amine-functionalized monoclinic HfO2(001) bearing 3.8 bridging NH2 and 3.8 bridging OH groups per square nanometer, F atom (bonded to B, and to Hf of the surface) of intact adsorbed BF3, coverage = 0.95/nm2 / r²SCAN ΔSCF on r²SCAN+rVV10 geometries (remark: not checked against measurements; the surface is metastable, as it has a lower form) / F 1s BE shift (reference: F attached to B in BF3 vapor) -4.35 eV / ΔBE_initial(F 1s) vs. F bonded to B in BF3(g) -2.02 eV / F 1s BE shift due to final-state effects, referenced to F bound to B in BF3 vapor -2.33 eV